LDA on r2SCAN geometries gives slip by 1/2[11-1] on (112) in cubic BeCu (Pm-3m, #221) (remark: not checked against measurements) a unstable stacking fault energy (relaxed only along the normal) of 861 mJ/m² and a fault energy after the whole slip (relaxed only along the normal) of 413 mJ/m².

RPBE on r2SCAN geometries predicts that slip by 1/3[1-100] on (0001) in hexagonal Re (P6_3/mmc, #194) (under 3% compressive strain along the plane's normal, counting the work against that constant stress) (remark: not checked against measurements) has a unstable stacking fault energy (relaxed only along the normal) of 753 mJ/m² and a fault energy after the whole slip (relaxed only along the normal) of 221 mJ/m².

LDA on r2SCAN geometries gives slip by 1/6[11-2] on (111) in Si (Fd-3m) (in the glide set, with 2×10²⁰ free electrons per cm³) (remark: not checked against measurements) a unstable stacking fault energy (relaxed only along the normal) of 1792 mJ/m² and a fault energy after the whole slip (relaxed only along the normal) of 37.8 mJ/m².

r²SCAN predicts that slip by 1/2[1-10] on (110) in cubic HfN (Fm-3m, #225) (under 2% tensile biaxial strain in the plane) (remark: not checked against measurements) has a unstable stacking fault energy (relaxed only along the normal) of 1310 mJ/m², a fraction of the slip at the energy's maximum (relaxed only along the normal) of 0.3 and a greatest restoring stress (relaxed only along the normal) of 23.20 GPa.

r²SCAN gives slip by 1/2[1-10] on (001) in orthorhombic TiGe2 (Fddd, #70) (between atomic planes 2.19 Å apart, axes b < a < c) (remark: not checked against measurements) a unstable stacking fault energy (also relaxed sideways) of 1140 mJ/m² and a fraction of the slip at the energy's maximum (also relaxed sideways) of 0.75.

PBEsol on r2SCAN geometries gives slip by 1/2[1-10] on (111) in cubic C (Fd-3m, #227) (in the shuffle set, with 2×10²⁰ free holes per cm³) (remark: not checked against measurements) a unstable stacking fault energy (also relaxed sideways) of 8880 mJ/m².

PBEsol on r2SCAN geometries gives slip by [010] on (101) in orthorhombic PtGe (Pnma, #62) (between atomic planes 1.60 Å apart, axes b < a < c) (remark: not checked against measurements) a unstable stacking fault energy (also relaxed sideways) of 593 mJ/m².

LDA on r2SCAN geometries predicts that slip by 1/2[1-10] on (111) in cubic SiC (F-43m, #216) (in the shuffle set) (remark: not checked against measurements) has a unstable stacking fault energy (also relaxed sideways) of 3451 mJ/m².

PBEsol on r2SCAN geometries gives slip by 1/2[110] on (001) in cubic GaN (F-43m, #216) (between atomic planes 1.12 Å apart) (remark: not checked against measurements) a unstable stacking fault energy (also relaxed sideways) of 4590 mJ/m².

PBEsol on r2SCAN geometries gives slip by 1/3[-12-10] on (10-10) in hexagonal GaP (P6_3mc, #186) (between atomic planes 2.22 Å apart) (remark: not checked against measurements) a unstable stacking fault energy (relaxed only along the normal) of 1373 mJ/m².

RPBE on r2SCAN geometries predicts that slip by 1/3[-12-10] on (10-11) in hexagonal Sc (P6_3/mmc, #194) (remark: not checked against measurements) has a unstable stacking fault energy (also relaxed sideways) of 494 mJ/m².

HSE06 on r2SCAN geometries gives slip by 1/3[1-100] on (0001) in hexagonal InN (P6_3mc, #186) (in the glide set, with 2×10²⁰ free holes per cm³) (remark: not checked against measurements; the cell has little or no gap) a unstable stacking fault energy (relaxed only along the normal) of 1436 mJ/m² and a fault energy after the whole slip (relaxed only along the normal) of 99.7 mJ/m².

HSE06 on r2SCAN geometries predicts that slip by 1/2[1-10] on (111) in cubic ZnSe (F-43m, #216) (in the shuffle set, with 2×10²⁰ free holes per cm³) (remark: not checked against measurements) has a unstable stacking fault energy (relaxed only along the normal) of 830 mJ/m².

RPBE on r2SCAN geometries gives slip by 1/2[1-10] on (111) in cubic Ag (Fm-3m, #225) (remark: not checked against measurements) a unstable stacking fault energy (also relaxed sideways) of 83.8 mJ/m².

HSE06 on r2SCAN geometries gives slip by 1/6[11-2] on (111) in cubic InSb (F-43m, #216) (in the glide set) (remark: not checked against measurements; the cell has little or no gap) a unstable stacking fault energy (relaxed only along the normal) of 929 mJ/m² and a fault energy after the whole slip (relaxed only along the normal) of 33.1 mJ/m².

RPBE on r2SCAN geometries predicts that slip by [100] on (001) in NiSi2 (Fm-3m) (between atomic planes 1.35 Å apart) (remark: not checked against measurements) has a unstable stacking fault energy (also relaxed sideways) of 1305 mJ/m².

LDA on r2SCAN geometries predicts that slip by 1/2[1-10] on (111) in cubic CdTe (F-43m, #216) (in the glide set) (remark: not checked against measurements) has a unstable stacking fault energy (also relaxed sideways) of 600 mJ/m².

LDA on r2SCAN geometries predicts that slip by [100] on (010) in TiSi2 (Cmcm) (between atomic planes 1.58 Å apart, axes a < c < b) (remark: not checked against measurements; the true top may lie between two points) has a unstable stacking fault energy (relaxed only along the normal) of 2381 mJ/m².

r²SCAN gives slip by 1/2[1-10] on (110) in cubic MgO (Fm-3m, #225) (under 3% compressive strain along the plane's normal, counting the work against that constant stress) (remark: not checked against measurements) a unstable stacking fault energy (relaxed only along the normal) of 1486 mJ/m², a fraction of the slip at the energy's maximum (relaxed only along the normal) of 0.5 and a greatest restoring stress (relaxed only along the normal) of 18.34 GPa.

LDA on r2SCAN geometries predicts that slip by [001] on (010) in Sn (I41/amd) (remark: not checked against measurements) has a unstable stacking fault energy (relaxed only along the normal) of 244 mJ/m².

LDA on r2SCAN geometries gives slip by 1/2[1-10] on (111) in AlAs (F-43m) (in the shuffle set, with 2×10²⁰ free holes per cm³) (remark: not checked against measurements) a unstable stacking fault energy (relaxed only along the normal) of 1049 mJ/m².

LDA on r2SCAN geometries gives slip by 1/2[1-10] on (111) in ZnTe (F-43m) (in the shuffle set, under 2% compressive biaxial strain in the plane) (remark: not checked against measurements) a unstable stacking fault energy (also relaxed sideways) of 638 mJ/m².

HSE06 on r2SCAN geometries predicts that slip by 1/2[1-10] on (111) in BAs (F-43m) (in the shuffle set) (remark: not checked against measurements) has a unstable stacking fault energy (also relaxed sideways) of 3174 mJ/m².

r²SCAN gives slip by 1/6[11-2] on (111) in cubic Pd (Fm-3m, #225) (under 3% tensile strain along the plane's normal, counting the work against that constant stress) (remark: not checked against measurements) a unstable stacking fault energy (relaxed only along the normal) of 168 mJ/m², a fraction of the slip at the energy's maximum (relaxed only along the normal) of 0.6, a greatest restoring stress (relaxed only along the normal) of 2.71 GPa and a fault energy after the whole slip (relaxed only along the normal) of 124 mJ/m².

RPBE on r2SCAN geometries predicts that slip by 1/3[1-100] on (0001) in Os (P63/mmc) (under 3% tensile strain along the plane's normal, counting the work against that constant stress) (remark: not checked against measurements) has a unstable stacking fault energy (relaxed only along the normal) of 886 mJ/m² and a fault energy after the whole slip (relaxed only along the normal) of 524 mJ/m².

r²SCAN gives slip by [010] on (001) in orthorhombic NiGe (Pnma, #62) (between atomic planes 1.00 Å apart, axes b < a < c) (remark: not checked against measurements) a unstable stacking fault energy (relaxed only along the normal) of 1592 mJ/m², a fraction of the slip at the energy's maximum (relaxed only along the normal) of 0.5 and a greatest restoring stress (relaxed only along the normal) of 16.04 GPa.

RPBE on r2SCAN geometries predicts that slip by [110] on (001) in cubic CoSi (P2_13, #198) (between atomic planes 1.28 Å apart) (remark: not checked against measurements) has a unstable stacking fault energy (relaxed only along the normal) of 2458 mJ/m².

r²SCAN gives slip by 1/3[-1-123] on (11-22) in AlN (P63mc) (between atomic planes 1.01 Å apart) (remark: not checked against measurements) a unstable stacking fault energy (also relaxed sideways) of 3796 mJ/m² and a fraction of the slip at the energy's maximum (also relaxed sideways) of 0.73.

LDA on r2SCAN geometries gives slip by [0001] on (11-20) in AuSn (P63/mmc) (between atomic planes 2.18 Å apart) (remark: not checked against measurements) a unstable stacking fault energy (also relaxed sideways) of 536 mJ/m².

r²SCAN predicts that slip by 1/2[1-10] on (111) in cubic AlSb (F-43m, #216) (in the shuffle set, with 10×10²⁰ free electrons per cm³) (remark: not checked against measurements) has a unstable stacking fault energy (also relaxed sideways) of 633 mJ/m² and a fraction of the slip at the energy's maximum (also relaxed sideways) of 0.5.

PBEsol on r2SCAN geometries gives slip by [100] on (001) in MoSi2 (I4/mmm) (between atomic planes 1.33 Å apart) (remark: not checked against measurements) a unstable stacking fault energy (relaxed only along the normal) of 3168 mJ/m².

LDA on r2SCAN geometries predicts that slip by 1/2[1-10] on (111) in InAs (F-43m) (in the shuffle set, under 3% compressive strain along the plane's normal, counting the work against that constant stress) (remark: not checked against measurements) has a unstable stacking fault energy (relaxed only along the normal) of 754 mJ/m².